{"compound": "reaction Ru(dmpd)* + H* → Ru* + Hdmpd* on Ru(10-11)", "system": "Hdmpd: 2,4-dimethyl-1,3-pentadiene, dmpd: 2,4-dimethylpentadienyl", "method": "RPBE//rev-vdW-DF2", "remark": "close to its periodic image, so may depend on the cell's size; the saddle is only one stage's, and another may be higher; DFT didn't follow the whole path; an earlier saddle may be higher", "activation barrier from the separately adsorbed reactants [eV]": 1.57}
{"compound": "amorphous SiO2 with 4.1 OH per nm²", "system": "HfCl4 adsorbed on a full inhibitor layer of butanoic acid (bound by nPrCOOH + OH* → C4H7O2* + H2O; 3.4 per nm²), less one molecule per cell,, 1.45 nm² cell", "method": "transition-state theory on r2SCAN+rVV10", "remark": "not checked against measurements; one patch of a glass that a learned potential made; the slab has a lower form; with estimated vibrations", "Arrhenius activation energy of molecular desorption (250 °C) [eV]": 1.89, "log10 of the prefactor of molecular desorption in s⁻¹ (250 °C)": 18.0, "log10 of the rate constant of molecular desorption in s⁻¹ (150 °C)": -4.5, "log10 of the rate constant of molecular desorption in s⁻¹ (250 °C)": -0.2, "log10 of the rate constant of molecular desorption in s⁻¹ (350 °C)": 2.7}
{"compound": "zinc-blende SiGe", "system": "interstitial H atom, an ordered alloy, net spin 1 μB at charge 0 and 0 μB at charge -1", "method": "DD-r2SCAN", "remark": "one charge is never the lowest (negative U); from an extrapolated curve; such barriers missed their lab check, and real ones can be far lower", "classical capture barrier from the configuration-coordinate curves (electron capture at charge 0) [eV]": 1.87, "classical capture barrier from the configuration-coordinate curves (hole capture at charge -1) [eV]": 0.03}
{"compound": "a-In₂O₃ containing one V_O", "system": "180-atom sample no. 3, Fermi level at the conduction band minimum, against ½O2", "method": "DFT-HSE06", "remark": "a learned potential made the glass; not checked against measurements", "lowest formation energy plus long-range migration barrier (charge +2) [eV]": 2.37}
{"compound": "monoclinic P21/c ZrO₂ co-doped with Y (6.25%) and Nb (6.25%) on the cation sublattice", "system": "stress-free, one quasi-random Zr28Y2Nb2O64 cell", "method": "HSE06 on r2SCAN+rVV10 geometries", "remark": "not checked against measurements", "calculated band gap (counting any defect levels) [eV]": 4.6}
{"compound": "gaseous LaCp2(NEt2)", "method": "PBE0-D3(BJ)", "dipole moment [D]": 1.01, "HOMO energy [eV]": -5.36, "calculated HOMO-LUMO gap [eV]": 4.42, "zero-point energy [kJ/mol]": 795.8, "standard entropy at 298 K [J/(mol K)]": 576, "harmonic wavenumber of the strongest infrared band [cm-1]": 2924}
{"compound": "gaseous Al(vinyl)Cl⁺", "system": "singlet, cation of: chloro(vinyl)aluminium", "method": "ωB97X-D3(BJ)", "Al-C distance (center to ligand) [Å]": 1.881, "Al-Cl distance [Å]": 2.007, "C-Al-Cl angle [degrees]": 178}
{"compound": "Zn-site-doped ZnO (P63mc, [Ca]/([Ca]+[Zn]) = 2.78%, N_Ca = 1.2×10²¹ cm⁻³)", "system": "periodic array of neutral dopants, at the undoped r2SCAN lattice, no spin-orbit coupling", "method": "DFT-r2SCAN", "remark": "the same calculation in HSE06 missed its lab check", "calculated change in the band gap on doping (between the host-like band edges) [eV]": 0.087}
{"compound": "P21/c HfO₂ with 3.12% of the cations replaced by Ba, charge-balanced by O vacancies at 1.56% site concentration", "system": "clamped to the polar phase's (001) plane at +2% biaxial strain, in its own lowest orientation, one quasi-random Hf31BaO63 cell", "method": "DFT-r2SCAN", "remark": "not checked against measurements", "shortest edge of the pseudocubic cell [Å]": 5.134, "middle edge of the pseudocubic cell [Å]": 5.142, "longest edge of the pseudocubic cell [Å]": 5.375}
{"compound": "coincidence interface of tetragonal WSi2(110) with Ti-terminated TiN(111)", "system": "matched at 4:9 surface cells, rotated by 0.2°, TiN strained by 1.2% and 0.4%", "method": "DFT-PBEsol", "remark": "the same calculation in r2SCAN missed its lab check; an idealized interface; its electronic or magnetic state is unsure", "work of adhesion [J/m²]": 4.66}
{"compound": "2×1-reconstructed clean Si(001)", "system": "reaction SiH4(g) → SiH3* + H* (dissociative adsorption) at facing atoms of two dimer rows (bare Si and bare Si), 2.36 nm² cell", "method": "rev-vdW-DF2//r2SCAN+rVV10", "remark": "not checked against measurements; a state with two lone dangling bonds may have a lower, spin-polarized form", "reaction energy (from the separated reactants to the product) [eV]": -1.64}
{"compound": "phosphosilicate glass with one P to eight Si (modelled as Si32P4O74)", "system": "one Ne atom, at one cell's lowest site, centred 2.96 Å from the nearest atom of the undisturbed glass, closest contact Ne to O 2.96 Å, at rest", "method": "r2SCAN+rVV10", "remark": "the glass is a bond-switching model", "harmonic wavenumber of the guest with the glass held still (highest mode) [cm-1]": 60, "harmonic wavenumber of the guest with the glass held still (2nd highest mode) [cm-1]": 50}
{"compound": "freestanding InSe monolayer with one Se atom replaced by SH", "method": "rev-vdW-DF2", "remark": "depends on the cell's size; a lower bound, as the guest's own compounds aren't counted; not checked against measurements", "formation energy when neutral (In-rich, with S from α-S and H from H2 gas) [eV]": 0.52, "formation energy when neutral (Se-rich, with S from α-S and H from H2 gas) [eV]": 1.41}
{"compound": "InGaZnO₄ in the amorphous state", "system": "In atom (bonded to 6 O at 2.07 to 2.33 Å), defect-free, quenched sample 1", "method": "r2SCAN with semicore states", "remark": "such values missed their lab check, which had only other elements; a learned potential made the glass", "quadrupole coupling C_Q of ¹¹⁵In [MHz]": 306}
{"compound": "SiH3 adsorbed on Ni(111)", "method": "rev-vdW-DF2", "net Bader charge on the adsorbate [e]": 0.24, "work function change on adsorption (one adsorbate per 0.85 nm²) [eV]": -0.38, "highest harmonic wavenumber of the adsorbate [cm-1]": 2148}
{"compound": "pristine NiAl(110)", "system": "C atom (bonded to 3 F, and to Al of the surface) of intact adsorbed CF3, coverage 1.08 per nm²", "method": "r2SCAN+rVV10", "remark": "at best metastable, as a reacted form is lower", "shortest bond length C-F [Å]": 1.36, "longest bond length C-F [Å]": 1.37, "bond length C-Al (to the surface) [Å]": 2.08, "height above the adsorbate-free surface's top heavy atom [Å]": 2.3}